With DFT (PBEsol), we obtain for rhombohedral Mn6Si3Ge [R3m, no. 160] (under an applied pressure of 12 GPa) a unit-cell parameter a of 4.830 Å, a c lattice constant of 17.48 Å, a density of 6.863 g/cm3, an average distance from each atom to its closest neighbor of 2.377 Å, a minimum distance from Si to its nearest neighbors of 2.361 Å and a d_max from Si to its first coordination shell of 2.452 Å.
With DFT (PBEsol), we obtain for cubic Ni2GeO4 [Fd-3m, no. 227] (under an applied pressure of 7.5 GPa) an onset energy of strong light absorption (abs. coeff. 10/μm) of 1.207 eV, an optical reflectance for 589 nm light of 19.31 %, a n(589 nm) of 2.294, an imaginary part of the refractive index at 589 nm of 0.721 and an imaginary part of the refractive index at 193 nm of 1.276.
Calculations on monoclinic Rb4CdZnSn2 [C2/m, no. 12] with DFT (r2SCAN) yield an E_f of -0.3 eV per atom.
With rVV10, we obtain for CuBiSb [I4mm] a mean atomic volume of 25 Å3/atom.
With DFT (PBEsol), we obtain for SrNiPtSn2 [P4/nmm] a D(E) averaged from about 0.2 eV below to about 0.2 eV above EF of 0.554 states/eV per atom.
With DFT (LDA), we obtain for γ-FeSi2 a D(E) averaged from about 0.2 eV below to about 0.2 eV above EF of 0.845 states/eV per atom, an avg. Fermi velocity vF of 4.185 10⁵ m/s and a total-energy difference E − E_Cmce of 182.5 meV/atom.
Calculations on orthorhombic Mg8SeTe7 [Fmm2, no. 42] (under biaxial strain of -0.75% in the (100) plane) with hybrid DFT (HSE06) yield a calculated energy band gap of 3.2 eV.
Calculations on trigonal Mn2Rh3Ge [P-3m1, no. 164] (under an applied pressure of 6 GPa) with rVV10 yield a magnetic moment of 1.5 μB per atom.
Calculations on C6H2F4O2 [P21/c] (+3% biaxial strain in the (010) plane, other dimensions held) with DD-RSH-CAM yield a calculated Eg (direct) of 6.729 eV.
Calculations on trigonal B2PAs [P3m1, no. 156] (under biaxial strain of +2.4% in the (0001) plane, other dimensions fixed) with SCAN yield a strain energy per atom of 19.16 meV/atom and a mean biaxial stress (tension positive) of 9.621 GPa.
With DFT (r2SCAN), we obtain for MgLaZn2In [C2] (remark: doubtful: it includes the strain energy of another functional's geometry) an energy per atom referenced to the I-4m2 atomic arrangement of 22.10 meV/atom.
With DFT (r2SCAN), we obtain for SrRuS3 [Pnma] (remark: doubtful) a lowest ω_opt(Γ) (< 0 if imaginary) of -114.2 cm^-1.
With r2SCAN0, we obtain for triclinic C16Co2F24Se8 [P-1, no. 2] a calculated energy band gap of 1.7 eV.
With MACE-MPA-0+D3(BJ) (machine-learned potential), we obtain for orthorhombic Cd3MnS3Se [Amm2, no. 38] a compression modulus of 53 GPa.
With hybrid DFT (HSE06), we obtain for CsBrF6 [R-3m] (+3% uniaxial strain along [0001]) (remark: doubtful) an effective mass of electrons of 2.42 m_e.
Calculations on tetragonal YScTe [P4/nmm, no. 129] with DFT (PBEsol) yield an E_f of -1.0 eV per atom.
With DFT (PBEsol), we obtain for hexagonal SrTl2P2 [P63/mmc, no. 194] an elastic stiffness c44 of 25.86 GPa, a ν (Hill average) of 0.248, a polycrystalline longitudinal elastic wave velocity vl of 3.550 km s⁻¹, a polycrystalline shear wave velocity of 2.056 km s⁻¹ and a ΘD (elastic) of 226.2 K.
With HSE06+D3(BJ), we obtain for triclinic C12H10P2Te2 [P1, no. 1] (under an applied pressure of 4 GPa) a calculated energy band gap of 1.0 eV.
With hybrid DFT (HSE06), we obtain for monoclinic ScY2AlGaN5 [Cm, no. 8] a mean atomic volume of 14 Å3/atom.
Calculations on rhombohedral MgVF6 [R-3, no. 148] with RPA@PBEsol (remark: doubtful: it includes the strain energy of another functional's geometry) yield an E_f of -3.2 eV per atom.
Calculations on Ir3CuAl3 [R3m] with DFT (PBEsol) yield a mean atomic volume of 14 Å3/atom.
Calculations on trigonal B6PAs3Sb2 [P3m1, no. 156] with DFT (PBEsol) yield a G_Hill of 109.6 GPa, an E_Hill of 256.2 GPa, an elastic stiffness c11 of 282.4 GPa, an elastic stiffness c12 of 55.99 GPa and an elastic stiffness c13 of 41.89 GPa.
With DFT (LDA), we obtain for ReTe2 [P63/mmc] a calculated energy band gap of 0.0 eV.
Calculations on ScBiO3 [Cc] (+1.5% uniaxial strain along [001]) with hybrid DFT (HSE06) yield a calculated Eg (direct) of 4.002 eV.
Calculations on monoclinic RuMo3 [P21/m, no. 11] with rSCAN yield a D(E) averaged from about 0.2 eV below to about 0.2 eV above EF of 0.848 states/eV per atom.
Calculations on TaNb3Co8Al4 [Pm-3m] with DFT (r2SCAN) (remark: doubtful: it includes the strain energy of another functional's geometry) yield an E_f of -0.5 eV per atom.
Calculations on trigonal Hf4Si2CN [P-3m1, no. 164] with DFT (PBEsol) yield an elastic stiffness c33 of 323.4 GPa, an elastic stiffness c44 of 146.1 GPa, a ν (Hill average) of 0.243, a polycrystalline longitudinal elastic wave velocity vl of 5.459 km s⁻¹, a polycrystalline shear wave velocity of 3.179 km s⁻¹ and a ΘD (elastic) of 427.4 K.
Calculations on Cd7BeS6Se2 [P3m1] (+2% biaxial strain in the (11-20) plane) with TASK yield a hole effective mass (harmonic mean over directions) of 0.563 m_e.
With rev-vdW-DF2, we obtain for rhombohedral SnS2 [R-3m, no. 166] (under biaxial strain of +0.5% in the (10-10) plane) a strain energy per atom of 0.205 meV/atom and a mean biaxial stress (tension positive) of 0.386 GPa.
Calculations on hexagonal Hf2CTe [P63/mmc, no. 194] with DFT (PBEsol) yield a compression modulus of 158 GPa.
With hybrid DFT (HSE06), we obtain for monoclinic Pb2Sn6Se7S [Cm, no. 8] (under biaxial strain of -1% in the (010) plane) a calculated Eg (direct) of 1.048 eV.
With rVV10, we obtain for orthorhombic CF3I [Cmce, no. 64] (under an applied pressure of 1 GPa) a mean atomic volume of 18 Å3/atom.